Computed values

HSE06 gives FeNaRbCl4 (P2_1) a theoretical band-gap energy of 3.8 eV. r2SCAN+rVV10 predicts that TlBr5 (Cm) has a theoretical band-gap energy of 1.7 eV. r2SCAN+U gives VP2O7 (P2_1/c) a theoretical band-gap energy of 1.3 eV. HSE06 predicts that Ag3LiRb4F12 (Im-3m) has a theoretical band-gap energy of 1.1 eV. HSE06 gives VSe2F5 (P-1) a theoretical band-gap energy of 0.9 eV. r2SCAN+rVV10 gives Zn(NH3)2(NH2)Br (P21/c) a theoretical band-gap energy of 4.1 eV. HSE06 gives AlMnBa2S5 (Cmc2_1) a theoretical band-gap energy of 0.8 eV. HSE06 predicts that NdPaSe4 (C2/m) (remark: 4f levels left out) has a theoretical band-gap energy of 1.8 eV.